With vdW-DF3-opt1, we obtain for a (110)-oriented InAlSe₂ surface in P1̄, #2 (d_slab = 14.1 Å) an ionization potential of 5.14 eV. Calculations on a (110)-oriented TaMn₂Ge surface in Fm3̄m, #225 (d_slab = 8.3 Å) with PBEsol yield a density of states within about 0.2 eV of the Fermi level of 0.706 states/eV per atom, a spin polarisation near the Fermi level of -26.98 % and a largest spin moment on one atom of 1.962 μB. Calculations on substitutional N on the O site (N_O) in anti-CdI2-type dititanium oxide (N doping level: 25%) with HSE06 yield a density of states within about 0.4 eV of the Fermi level of 0.244 states/eV per atom. With HSE12s, we obtain for substitutional N on the O site (N_O) (next to 2 Ta) in barium iron tantalate in P4/mmm, #123 (1 in every 24 substituted) (remark: not the ground state; doubtful) a net spin moment of the cell of 19 μB. With BEEF-vdW, we obtain for the (110) surface of Hf3SiC in Cmcm (13.0 Å film) a work function of 3.79 eV. Calculations on a two-dimensional (2D) nanosheet of UWO₄F₄ with r²SCAN (remark: doubtful: the cell and its end members may not have kept one structure) yield an energy of mixing from UO2F2 and WO2F2 as such sheets of 7.978 meV/atom. With DSH, we obtain for the neutral O interstitial (Oᵢ) in In₇AlP₈ in Fmm2, #42 (32 atoms per supercell) a theoretical widest gap near the Fermi level of 1.833 eV and a theoretical gap between filled and empty levels of 1.833 eV. With SevenNet-l3i5 (machine-learned potential), we obtain for a neutral B interstitial in Zr2TaNbN4 in P3m1 (32-atom cell, from the pure elements) a formation energy of 2.87 eV. Calculations on a (110)-oriented Y₂SbTe surface in P4/mmm, #123 (d_slab = 15.3 Å) with LDA (remark: doubtful: it includes the strain energy of another functional's geometry) yield a surface energy of 0.69 J/m2. Calculations on PbSnS₂ in R3̄m, #166 with r²SCAN yield a lattice constant a of 4.169 Å and a lattice constant c of 20.42 Å. With r²SCAN+D3(BJ), we obtain for In7HgP4As4 in P1 (close pair) (remark: doubtful: the cell, or its vacuum, may be too small for this result) an interaction energy of the pair (negative for attraction) of -0.009 eV. Calculations on Pb3S2Br2 in C2/m with HSE06 yield a formation energy of -0.77 eV/atom. Calculations on BaSrPo₂ in P4/mmm, #123 with r²SCAN yield a shear modulus (Hill average) of 17.68 GPa, a Young's modulus (Hill average) of 44.18 GPa, an energy of mixing from BaPo and SrPo in the Fm-3m structure of 20.42 meV/atom, a Poisson's ratio (Hill average) of 0.249, a longitudinal speed of sound in a polycrystal of 2.942 km/s and a transverse speed of sound in a polycrystal of 1.700 km/s. With BEEF-vdW, we obtain for La₄Ni₃Sb₈ in Fmm2, #42 a density of states within about 0.4 eV of the Fermi level of 0.598 states/eV per atom. With r²SCAN+D3(BJ), we obtain for Sb substituting for Se (site 2 of 8) in Hf2ZrSnSe8 in P3m1 (1 in 24) (remark: doubtful) a substitution energy of 2.72 eV. Calculations on phi-AgIn₂ with N12 yield a density of states within about 0.4 eV of the Fermi level of 0.394 states/eV per atom.